Computed values

AlFe₂Re in F4̄3m, cubic, in the unit cell of MnFe₂Al; DFT (PBEsol); density of states N(E) averaged over approximately E_F ± 0.2 eV 0.844 states/eV per atom; average band velocity magnitude at E_F 2.158 10⁵ m/s; spin polarisation near the Fermi level -19.26 %; Voigt–Reuss–Hill shear modulus 92.71 GPa; VRH Young's modulus 249.7 GPa; elastic tensor component C11 324.0 GPa
B11 TiAu in P4/nmm; WC; density of states N(E) averaged over approximately E_F ± 0.2 eV 0.539 states/eV per atom; average band velocity magnitude at E_F 4.167 10⁵ m/s
Ag₄Mg₂CaSr in Pmm2, orthorhombic, (010) plane strained biaxially by +1.2%; r2SCAN+rVV10; density of states N(E) averaged over approximately E_F ± 0.2 eV 0.444 states/eV per atom
Ga₄Ir₃Co in Im3̄m, cubic; DFT (PBEsol); density of states N(E) averaged over approximately E_F ± 0.2 eV 0.406 states/eV per atom; spin polarisation near the Fermi level 33.70 %; maximum local spin moment 0.579 μB
Mo₃NbHf₂ in R3̄m, rhombohedral, (0001) plane strained biaxially by +2%; r2SCAN+SOC; density of states N(E) averaged over approximately E_F ± 0.2 eV 0.571 states/eV per atom
Al₅CoRh₄ in P4/mmm, tetragonal; DFT (PBEsol); density of states N(E) averaged over approximately E_F ± 0.2 eV 0.279 states/eV per atom
Mo₆NbTa₂ in C2/m, monoclinic; DFT (PBEsol); density of states N(E) averaged over approximately E_F ± 0.2 eV 0.488 states/eV per atom
Ni₄VHf₃ in P4/mmm, tetragonal; PBEsol+SOC; density of states N(E) averaged over approximately E_F ± 0.2 eV 1.038 states/eV per atom; maximum local spin moment 1.113 μB; largest orbital moment magnitude on any atom 0.016 μB
AlAu₆ in R3̄, rhombohedral, pressure: 20 GPa; optB86b-vdW; density of states N(E) averaged over approximately E_F ± 0.2 eV 0.290 states/eV per atom
Ga₂In₂Sb₃As in R3m, rhombohedral; HSE06 hybrid DFT; density of states N(E) averaged over approximately E_F ± 0.2 eV 0.038 states/eV per atom
SnCoIrCr in F4̄3m, cubic; SOGGA; density of states N(E) averaged over approximately E_F ± 0.2 eV 0.717 states/eV per atom; average band velocity magnitude at E_F 1.885 10⁵ m/s; spin polarisation near the Fermi level 96.28 %; maximum local spin moment 2.552 μB
Al₂InMg₂ in P2/m, monoclinic; TM (remark: doubtful); density of states N(E) averaged over approximately E_F ± 0.2 eV 0.386 states/eV per atom
Rh4NiCu5 in P3m1; DFT (PBEsol); density of states N(E) averaged over approximately E_F ± 0.2 eV 1.064 states/eV per atom; spin polarisation near the Fermi level -12.92 %; maximum local spin moment 0.635 μB
ZnTi₂N in R3̄m, rhombohedral; r2SCAN meta-GGA; density of states N(E) averaged over approximately E_F ± 0.2 eV 0.599 states/eV per atom; average band velocity magnitude at E_F 3.123 10⁵ m/s
In₂Ga₃As₂Bi₃ in Imm2, orthorhombic, (001) plane strained biaxially by -1.5%; r2SCAN meta-GGA; density of states N(E) averaged over approximately E_F ± 0.2 eV 0.070 states/eV per atom; total energy per atom referenced to zero strain 3.324 meV per atom; average of the two in-plane principal stresses (tension taken as positive) -1.119 GPa
PdPt₅Mo₄ in P4/mmm, tetragonal; DFT-LDA; density of states N(E) averaged over approximately E_F ± 0.2 eV 0.886 states/eV per atom